Computed values

- SiClN(CH3)2 adsorbed on Si-terminated NiSi2(111): optB88-vdW//rev-vdW-DF2 (remark: the same calculation in rev-vdW-DF2 missed its lab check) formation energy, gas references CH4, NH3, SiH4, HCl and H2 -0.30 eV
- N on O's site in amorphous In-Zn oxide (In:Zn = 1:3), at an O site originally bonded to Zn at 1.93 Å, Zn at 1.96 Å, In at 2.17 Å, Zn at 2.19 Å, Fermi level at the conduction band minimum, against ½N2 and ½O2: DFT (r2SCAN) (remark: a learned potential made the glass; not checked against measurements, and a related check on crystals missed; one site in one model) charged-state formation energy (q = +1) 4.61 eV, charged-state formation energy (q = -1) 4.11 eV
- Al(CH2CHCH2)I adsorbed on the Al/Co termination of CoAl(110): RPBE//rev-vdW-DF2 (remark: the same calculation in rev-vdW-DF2 missed its lab check) formation energy w.r.t. Al(s) + CH4(g) + HI(g) + H2(g) 1.25 eV
- NH2* on Ir(111) at an acac precoverage of 3.1 nm⁻², 1.61 nm² cell, acac: acetylacetonate: rev-vdW-DF2 (remark: this method missed its lab check on clean surfaces; the layer rearranges into a lower form than its reference; the layer has a lower arrangement that the search missed; the search may have missed a lower arrangement of the layer) reaction energy of formation from gaseous NH3 and gaseous H2 0.27 eV
- SiCl3* on Si-terminated PtSi(011) (setting with b < a < c): rev-vdW-DF2 (remark: this method missed its lab check) energy of formation from HCl(g), SiH4(g) and H2(g) -3.49 eV
- F interstitial in amorphous In-Ga-Zn-O (In:Ga:Zn = 4:2:3), mean over sites, Fermi level at the conduction band minimum, against ½F2: HSE06 (relaxed in HSE06) (remark: a learned potential made the glass; not checked against measurements) charged-state formation energy (q = -1) -3.15 eV
- amorphous InGaZnO4 (quenching rate = 3 K/ps) with one O atom replaced by Cl, fourfold-coordinated O site, originally 1.88 Å from Ga, 2.02 and 2.10 Å from two Zn, 2.29 Å from In, Fermi level at the bottom of the conduction band, ½Cl2 and ½O2 as references: hybrid DFT (HSE06) (remark: a learned potential made the glass; not checked against measurements; one site in one model; includes a lasting rearrangement of the glass) charged-state formation energy (q = +1) 1.69 eV, charged-state formation energy (q = -1) 3.59 eV
- atomic carbon adsorbed on rhodium (111) with nitrogen preadsorbed at 4.0 atoms/nm², simulation cell of 1.01 nm² in the surface plane: r2SCAN+rVV10//rev-vdW-DF2 (remark: the same calculation in rev-vdW-DF2 missed its lab check on clean surfaces; the layer rearranges into a higher form than its reference, and a lower one may exist; the slab's lower magnetic state isn't used) reaction energy of formation from gaseous CH4 and gaseous H2 1.89 eV, change in adsorption energy relative to the clean surface (positive = weaker binding) 0.49 eV
- SiH2 adsorbed on Si-terminated C49-TiSi2(021) (axes a < c < b): rev-vdW-DF2 (remark: this method missed its lab check) reaction energy of formation from gaseous SiH4 and gaseous H2 -0.58 eV
- SiBr3 adsorbed on the (10-12) facet of TaSi2 with Si as the terminating layer: r2SCAN+rVV10//rev-vdW-DF2 (remark: the same calculation in rev-vdW-DF2 missed its lab check) energy of formation from HBr(g), SiH4(g) and H2(g) -3.45 eV
- substitutional F at the O site in a-InGaZnO with In:Ga:Zn = 1:2:1, site: O, original neighbors: Ga 1.84 Å, Ga 1.93 Å, In 2.10 Å, Zn 2.30 Å, Fermi level: CBM, reference states: ½F2 and ½O2: HSE06 (relaxed in HSE06) (remark: a learned potential made the glass; not checked against measurements; one site in one model) charged-state formation energy (q = +1) -0.40 eV, charged-state formation energy (q = -1) 0.15 eV
- cyclo-[C(C(C)(CH3))CHCHC(CH3)CHCH] on Ru(0001): optB88-vdW//rev-vdW-DF2 (remark: the same calculation in rev-vdW-DF2 missed its lab check) reaction energy of formation from gaseous CH4 and gaseous H2 6.98 eV